Q: What does r2SCAN meta-GGA give for Zn4Cu4Ni [#139]?
A: The colour CIELAB (L*) is 86, the colour CIELAB (a*) is 2, the colour CIELAB (b*) is 8 and the colour CIELAB (C*) is 8.

Task: estimate the r2SCAN meta-GGA result for Ti4CuGaC2 [P-6m2].
Answer: colour CIELAB (L*) 73, colour CIELAB (a*) -2, colour CIELAB (b*) -1 and colour CIELAB (C*) 2

Q: What does r2SCAN meta-GGA give for Cu9Ni3La [#12]?
A: The colour CIELAB (L*) is 81, the colour CIELAB (a*) is -1, the colour CIELAB (b*) is 3 and the colour CIELAB (C*) is 3.

Task: estimate the r²SCAN+rVV10 result for PdCsS [#12].
Answer: colour CIELAB (L*) 54, colour CIELAB (a*) 19, colour CIELAB (b*) 15 and colour CIELAB (C*) 24